We ran r2SCAN+rVV10//rev-vdW-DF2 on the reaction Al(EtCp)(CH3)* → Al(CH3)* + (EtCp)* on Al/Ni-terminated NiAl(110) (remark: this method puts whole depositions too far uphill) and found that its energy change of the surface reaction, each species adsorbed on its own is -0.26 eV.
We ran rev-vdW-DF2 on the reaction Mo(N(CH3)2)4(NH)* → Mo(N(CH3)2)4* + NH* on Mo/N-terminated β-Mo2N(001) (remark: this method missed its lab check) and found that its activation energy from the adsorbed reactant is 1.17 eV.
When the elementary step Si(CH3)3(OH)* + * → Si(CH3)2(OH)* + CH3* on Ru(0001) is calculated with harmonic transition-state theory on rev-vdW-DF2 (remark: this method missed its lab check on barriers), the log10 of the forward rate coefficient in s⁻¹ at 200 °C is 3.3, the log10 of the forward rate coefficient in s⁻¹ at 300 °C is 4.7, the log10 of the forward rate coefficient in s⁻¹ at 400 °C is 5.7, the lg(k_rev/s⁻¹) at 300 °C, site-normalised, unit coverages is -1.6 and the common logarithm of the reaction probability per molecule striking the surface from the gas at 300 °C is -4.3.
We ran PBEsol on wz-AlN with a cation-site Sc concentration of 16.7% ((0001) film at +3% biaxial strain, one quasi-random Al40Sc8N48 cell) (remark: not checked against measurements) and found that its a-axis length is 3.283 Å and its unit-cell edge c is 4.834 Å.
When tetragonal (P42/nmc) HfO2 with Si on 6.25% of the cation sites, with the dopants filling adjacent cation planes in turn, normal to the polar phase's b axis (stress-free, Hf30Si2O64 cell) is calculated with HSE06 (remark: not checked against measurements; the tetragonal cell is distorted, and is tetragonal only on average), the calculated E_gap (counting any defect levels) is 6.28 eV.
We ran PBE0-D3(BJ)//ωB97X-D3(BJ) on the gas-phase ion-pair formation e⁻ + GaMe(OSiH3) → Ga(OSiH3)⁺ + CH3⁻ + e⁻ (remark: not checked against measurements) and found that its thermochemical onset at 0 K is 10.43 eV.
We ran PBEsol ΔSCF on r2SCAN+rVV10 geometries on an O atom (in C6H21HfN3O4Ta; bonded to H and Ta; donating an H bond to O; one of 3 alike) of the adsorbed product of the step Ta-O-H* + Hf(NMe2)4 → Ta-O-Hf(NMe2)3* + HNMe2 (earlier: TaCl5 binds at O-H and loses Cl as HCl, then H2O replaces the grafted group's Cl with OH, releasing HCl (four times)) on α-cristobalite SiO2(101) with 4.9 Q³ silanols/nm² (coverage 0.61 per nm²) (remark: its lab check passed, but had no case like this; the product may have lower forms) and found that its O 1s core-electron binding energy (CEBE) from the adsorbate-free substrate's vacuum level on a scale anchored to one measured line is 536.74 eV and its XPS chemical shift of O 1s from the substrate component is -1.20 eV.
When O bound to a monovacancy in cubic copper (Cu) (#225) (O next to 4 Cu) is calculated with r2SCAN (remark: rough, from a coarse k-mesh), the relaxation volume ΔV_rel is 1.4 Å3.
When a surface O atom (bonded to 3 Hf, and to Si of the adsorbate; 1.1 Å below the adsorbate-free surface's top heavy atom) beside the adsorbed product of the step O-H* + SiCl4 → O-SiCl3* + HCl on hydroxylated monoclinic HfO2(-111), with 2.3 terminal OH and 2.3 bridging OH per nm² (coverage 0.76 per nm²) is calculated with r2SCAN+rVV10 (remark: the product may have lower forms), the smallest bond length d(O–Hf) is 2.29 Å, the longest O–Hf bond length is 2.32 Å and the substrate–adsorbate bond distance d(O–Si) is 1.80 Å.
We ran RPBE ΔSCF on r2SCAN+rVV10 geometries on a C atom (bonded to 3 H and C) of intact adsorbed EtSH on clean Mo(110) surface (coverage 0.89 per nm²) (remark: its lab check passed, but had no case like this; at best metastable, as a reacted form is lower; the hole is probably overscreened in this small cell; a charge-transfer final state, so the main line may lie higher) and found that its carbon 1s electron binding energy below the Fermi level after calibration against a single experimental peak is 285.38 eV.
We ran DD-PBE0 on the O-site F dopant in amorphous InGaZnO (In/Ga/Zn = 3/2/1) (at an O site originally bonded to Zn at 2.01 Å, In at 2.04 Å, In at 2.10 Å, Fermi level at the conduction band minimum, against ½F2 and ½O2) (remark: a learned potential made the glass; not checked against measurements; one site in one model) and found that its E_form, charge state +1 is -1.20 eV and its E_form, charge state -1 is -0.49 eV.
When the reaction H2O → OH* + H* (dissociative adsorption) on Rh(111) clean surface (0.99 nm² cell) is calculated with r2SCAN+rVV10 (remark: r2SCAN+rVV10's magnetism here may be an artefact), the ZPE shift of the forward reaction barrier, from the adsorbed state is -0.22 eV, the zero-point energy correction to the transition-state energy relative to the separated reactants is -0.15 eV, the zero-point energy correction to the adsorption energy before reaction is 0.08 eV and the ZPE contribution to the overall reaction energy, from the separated reactants to the product is -0.06 eV.